| formula | case | functional | remark | avg. reaction energy, zero to current coverage [eV] | mean reaction energy between 2.2 nm⁻² and this coverage [eV] |
|---|---|---|---|---|---|
| H-passivated Ge(110) (one H per top Ge atom) in which 4.4 H/nm² have been swapped for Br | reaction H(surface) + HBr(g) → Br(surface) + H2(g), surface area of 1.36 nm² per cell | RPBE//r²SCAN+rVV10 | r2SCAN+rVV10 missed its lab check on metals | -0.51 | -0.41 |